triclinic K2H2C(OH)2 (P-1) was studied in r2SCAN+rVV10, where its magnetization M equals 0.00 μB/atom.
Within HSE06, trigonal Ta4Hf3Ba8O24 (P-3m1) is found to have a theoretical lowest direct bandgap of 4.86 eV.
Within HSE06, Zn2Ni(BF4)2F6 (R-3) is found to have a theoretical energy band gap of 3.36 eV.
Within r²SCAN, tetragonal Ni2Fe3Sb4 (P42/m) is found to have a volume of 18.4 Å3/atom.
Within r²SCAN, DyNi2P2 (I4/mmm) is found to have a volume of 13.8 Å3/atom.
Within a search for surface states (r2SCAN), monoclinic ordered BeSiAs1.5P0.5 (C2) (remark: may differ on a face or cut of like energy) is found to have a theoretical extent of unoccupied surface states into the band gap of 0.67 eV, a theoretical in-gap extent of occupied surface states above the bulk VBM of 0.00 eV and a theoretical total in-gap energy width of surface states of 0.67 eV.
tetragonal Zr4Ba5O12 (I4/mmm) was studied in r²SCAN, where its theoretical energy band gap equals 0.00 eV.
rhombohedral AlGeSe (R-3m) was studied in the study of doping limits (r2SCAN+rVV10, against HSE06's band edges), where its lowest Fermi level attainable by p-type doping, referenced to the VBM equals -0.86 eV.
Within r²SCAN, the helium interstitial in monoclinic Zr2ScLaS6 (C2/m) is found to have a binding energy for single-He insertion of -0.35 eV, an effective volume of one added helium atom of 4.9 Å³ and a change in total cell magnetisation on addition of one helium atom of 0.00 Bohr magnetons.
tetragonal AlTaTi2 (I4/mmm) was studied in r²SCAN, where its volume equals 16.8 Å3/atom.
trigonal Tl2Ti4C3 (P-3m1) was studied in r²SCAN, where its mass per unit volume equals 8.29 g/cm^3, its ΔE vs. competing phases equals 90 meV/atom, its cohesive energy E_c equals 5.76 eV per atom and its density of states at the Fermi level equals 0.48 per eV per atom.
monoclinic AlOsRu6Ti6(31-1) (C2/m) was studied in r²SCAN, where its E_vac − E_F equals 3.78 eV.